Calculated properties

compound  system  method  remark  log10 of the rate constant in cm³ molecule⁻¹ s⁻¹ (100 °C, high-pressure limit)  log10 of the rate constant in cm³ molecule⁻¹ s⁻¹ (200 °C, high-pressure limit)  log10 of the rate constant in cm³ molecule⁻¹ s⁻¹ (300 °C, high-pressure limit)  log10 of the rate constant in cm³ molecule⁻¹ s⁻¹ (400 °C, high-pressure limit)
gas-phase ligand exchange Ir(Me-amd)(CO)2 + Al(CH3)3 → Ir(CH3)(CO)2 + Al(Me-amd)(CH3)2  Me-amd: N,N'-dimethylacetamidinate  transition-state theory with Eckart tunneling on ωB97M-V//ωB97X-D3(BJ)  not checked against measurements; one step's saddle wasn't found in DFT; overstated, as the saddle lies below the reactants; the pair may be trapped as a complex  -13.3  -13.3  -13.7  -14.0
gas-phase addition W((CH3)3CN)2(N(CH3)2)2 + H2 → WH((CH3)3CNH)((CH3)3CN)(N(CH3)2)2  -  transition-state theory with Eckart tunneling on ωB97M-V//ωB97X-D3(BJ)  not checked against measurements; may be far slower at low pressure  -33.3  -29.2  -26.3  -24.3
protolytic ligand substitution of RuCl₄(g) with (CH₃)₃CNH₂(g) that produces Ru((CH₃)₃CNH)Cl₃(g) and releases HCl(g)  -  transition-state theory with Eckart tunneling on r2SCAN-D4//ωB97X-D3(BJ)  the same calculation in ωB97M-V missed its lab check on rates; a ground state's spin is unsure  -18.7  -17.9  -17.3  -16.9
the gas-phase protolysis Pt(MeCp)(CH3)3 + CH3SH → Pt(CH3S)(MeCp)(CH3)2 + CH4  -  transition-state theory with Eckart tunneling on PW6B95-D3(BJ)//ωB97X-D3(BJ)  the same calculation in ωB97M-V missed its lab check on rates  -33.4  -29.5  -26.9  -25.1
protolytic elimination of HCl from Ta(CH₃)₃Cl₂ + HBr to form Ta(CH₃)₃BrCl in the gas phase  -  transition-state theory with Eckart tunneling on r2SCAN-D4//ωB97X-D3(BJ)  the same calculation in ωB97M-V missed its lab check on rates  -20.1  -18.7  -17.7  -17.0
protolytic elimination of HF from PtF₆ + HBr to form PtBrF₅ in the gas phase  -  transition-state theory with Eckart tunneling on ωB97M-V//ωB97X-D3(BJ)  this method missed its lab check on rates; in ωB97M-V at 300 °C it's limited by collisions, so only an upper bound; overstated, as the saddle lies below the reactants; strong spin-orbit coupling is left out  -9.6  -9.5  -9.5  -9.4
protolytic elimination of HCl from Ti(CH₃)Cl₃ + HI to form Ti(CH₃)Cl₂I in the gas phase  -  transition-state theory with Eckart tunneling on CCSD(T)//ωB97X-D3(BJ)  the same calculation in ωB97M-V missed its lab check on rates; its basis overbinds saddles with such heavy atoms, so the barrier is probably too low  -21.0  -19.3  -18.1  -17.3
the gas-phase protolysis B(CH3)3 + N2H4 → B(CH3)2(NHNH2) + CH4  -  transition-state theory with Eckart tunneling on r2SCAN-D4//ωB97X-D3(BJ)  the same calculation in ωB97M-V missed its lab check on rates  -24.4  -22.4  -21.0  -19.9
the gas-phase abstraction WF6 + GeH3 → WF5 + GeH3F  -  transition-state theory with Eckart tunneling on CCSD(T)//ωB97X-D3(BJ)  not checked against measurements; strong spin-orbit coupling is left out; its basis overbinds saddles with such heavy atoms, so the barrier is probably too low  -15.3  -14.5  -14.0  -13.7
the gas-phase oxidative addition Rh(hfac)(CO)2 + HCl → RhH(hfac)Cl(CO)2  hfac: hexafluoroacetylacetonate  transition-state theory with Eckart tunneling on ωB97M-V//ωB97X-D3(BJ)  this method missed its lab check on rates; may be far slower at low pressure  -26.3  -23.5  -21.6  -20.3
protolytic elimination of HCl from MoOCl₃I + HI to form MoOCl₂I₂ in the gas phase  -  transition-state theory with Eckart tunneling on CCSD(T)//ωB97X-D3(BJ)  the same calculation in ωB97M-V missed its lab check on rates; its basis overbinds saddles with such heavy atoms, so the barrier is probably too low  -19.7  -18.5  -17.6  -17.1
gas-phase protolysis SiH3N(CH3)2 + (CH3)2NNH2 → SiH2(N(CH3)2)(NHN(CH3)2) + H2  -  transition-state theory with Eckart tunneling on r2SCAN-D4//ωB97X-D3(BJ)  the same calculation in ωB97M-V missed its lab check on rates  -33.1  -29.7  -27.3  -25.7
gas-phase reaction HfCp2Cl2 + cyclo[OSiH2OSiH2OSiH2] → Hf(OSiH2OSiH2OSiH2(cyclo[CHCHCHCHCH]))CpCl2  second reactant: a molecular model of a siloxane ring of three Si; surface modeled: silica  transition-state theory with Eckart tunneling on PW6B95-D3(BJ)//ωB97X-D3(BJ)  not checked against measurements; another of the model's groups binds in the highest saddle, which may lie too low  -35.9  -31.7  -28.9  -27.0
gas-phase ligand exchange Rh(acac)(cod) + SiH(CH3)3 → RhH(cod) + Si(CH3)3(OC(CH3)(CHC(CH3)(O)))  acac: acetylacetonate, cod: 1,5-cyclooctadiene  transition-state theory with Eckart tunneling on PW6B95-D3(BJ)//ωB97X-D3(BJ)  not checked against measurements  -28.1  -25.5  -23.8  -22.6
gas-phase protolysis Pt(CH3)3Cp + N2H4 → Pt(NH2NH)(CH3)2Cp + CH4  -  transition-state theory with Eckart tunneling on PBE0-D3(BJ)//ωB97X-D3(BJ)  the same calculation in ωB97M-V missed its lab check on rates  -37.2  -32.7  -29.6  -27.3
gas-phase ligand exchange Pt(CH3)2(cod) + SiH3N(CH3)2 → Pt(N(CH3)2)(CH3)(cod) + SiH3CH3  cod: 1,5-cyclooctadiene  transition-state theory with Eckart tunneling on PW6B95-D3(BJ)//ωB97X-D3(BJ)  not checked against measurements  -38.8  -34.3  -31.4  -29.3
the gas-phase ligand exchange Cu(P(CH3)3)(acac) + AlCl3 → Cu(P(CH3)3)Cl + Al(acac)Cl2  acac: acetylacetonate  transition-state theory with Eckart tunneling on PBE0-D3(BJ)//ωB97X-D3(BJ)  not checked against measurements; in ωB97M-V at 300 °C it's limited by collisions, so only an upper bound; a lower saddle may exist; overstated, as the saddle lies below the reactants  -9.6  -9.6  -9.5  -9.5
gas-phase reaction of WCl₆ with Al(N(CH₃)₂)3 giving W(N(CH₃)₂)Cl₅ and Al(N(CH₃)₂)2Cl by ligand exchange  -  transition-state theory with Eckart tunneling on PW6B95-D3(BJ)//ωB97X-D3(BJ) (ωB97X-V for some structures)  not checked against measurements  -14.1  -14.3  -14.4  -14.5
the gas-phase protolysis GaFI2 + HI → GaI3 + HF  -  transition-state theory with Eckart tunneling on PW6B95-D3(BJ)//ωB97X-D3(BJ)  the same calculation in ωB97M-V missed its lab check on rates; overstated, as the saddle lies below the reactants  -12.5  -12.7  -12.9  -12.9
protolytic elimination of CH₃OH from SiH₃OCH₃ + H₂ to form SiH₄ in the gas phase  -  transition-state theory with Eckart tunneling on CCSD(T)//ωB97X-D3(BJ)  the same calculation in ωB97M-V missed its lab check on rates  -42.6  -36.2  -31.9  -28.9
protolytic elimination of CH₄ from Sn(CH₃)₄ + N₂H₄ to form Sn(NH₂NH)(CH₃)₃ in the gas phase  -  transition-state theory with Eckart tunneling on PW6B95-D3(BJ)//ωB97X-D3(BJ)  the same calculation in ωB97M-V missed its lab check on rates  -36.9  -31.9  -28.6  -26.3
gas-phase abstraction Rh(MeCp)(chd) + O → Rh(cyclo[C(CH2)CHCHCHCH])(chd) + OH  chd: 1,3-cyclohexadiene  transition-state theory with Eckart tunneling on PBE0-D3(BJ)//ωB97X-D3(BJ)  not checked against measurements; in ωB97M-V at 300 °C it's limited by collisions, so only an upper bound; a far lower saddle may exist; overstated, as the saddle lies below the reactants; the pair may be trapped as a complex  -9.2  -9.2  -9.2  -9.1
protolytic elimination of CH₄ from Al(CH₃)ClF + HF to form AlClF₂ in the gas phase  -  transition-state theory with Eckart tunneling on CCSD(T)//ωB97X-D3(BJ)  the same calculation in ωB97M-V missed its lab check on rates; overstated, as the saddle lies below the reactants  -11.7  -12.0  -12.2  -12.3
gas-phase abstraction Ir(EtCp)(CO)2 + NH₂ → Ir(cyclo[C(CHCH₃)CHCHCHCH])(CO)₂ + NH₃  -  transition-state theory with Eckart tunneling on PBE0-D3(BJ)//ωB97X-D3(BJ)  not checked against measurements  -14.0  -13.8  -13.7  -13.6
the gas-phase protolysis MoI4 + N2H4 → Mo(NH2NH)I3 + HI  -  transition-state theory with Eckart tunneling on r2SCAN-D4//ωB97X-D3(BJ)  the same calculation in ωB97M-V missed its lab check on rates  -11.3  -11.8  -12.1  -12.3
protolytic elimination of C₂H₆ from Al(C₂H₅)₂(NH₂) + NH₃ to form Al(C₂H₅)(NH₂)₂ in the gas phase  -  transition-state theory with Eckart tunneling on PW6B95-D3(BJ)//ωB97X-D3(BJ)  the same calculation in ωB97M-V missed its lab check on rates  -17.4  -16.5  -15.8  -15.3
protolytic elimination of HBr from SiBr(NH₂)₃ + NH₃ to form Si(NH₂)₄ in the gas phase  -  transition-state theory with Eckart tunneling on PBE0-D3(BJ)//ωB97X-D3(BJ)  the same calculation in ωB97M-V missed its lab check on rates  -21.0  -19.5  -18.5  -17.8
protolytic elimination of CH₃CHCH₂ from Rh(CH₂CHCH₂)₃ + HBr to form Rh(CH₂CHCH₂)₂Br in the gas phase  -  transition-state theory with Eckart tunneling on r2SCAN-D4//ωB97X-D3(BJ)  the same calculation in ωB97M-V missed its lab check on rates  -14.6  -14.4  -14.3  -14.2
insertion channel of the gas-phase SiHCl + GeH₄ reaction leading to GeH₃SiH₂Cl  -  transition-state theory with Eckart tunneling on PW6B95-D3(BJ)//ωB97X-D3(BJ)  the same calculation in ωB97M-V missed its lab check on rates; a lower saddle may exist; may be far slower at low pressure  -13.4  -13.3  -13.1  -13.0
the gas-phase abstraction CoH(PF3)4 + Cl → Co(PF3)4 + HCl  -  transition-state theory with Eckart tunneling on PW6B95-D3(BJ)//ωB97X-D3(BJ) (ωB97X-V for some structures)  not checked against measurements; in ωB97M-V at 300 °C it's limited by collisions, so only an upper bound; overstated, as the saddle lies below the reactants  -9.4  -9.4  -9.3  -9.3
the gas-phase ligand exchange SiH2F2 + SiH4 → SiH3F + SiH3F  -  transition-state theory with Eckart tunneling on ωB97M-V//ωB97X-D3(BJ)  not checked against measurements  -36.2  -31.2  -28.0  -25.7
the gas-phase abstraction Si(CH3)3(N(CH3)2) + NH2 → Si(CH2)(CH3)2(N(CH3)2) + NH3  -  transition-state theory with Eckart tunneling on r2SCAN-D4//ωB97X-D3(BJ)  -  -14.2  -14.1  -14.0  -13.9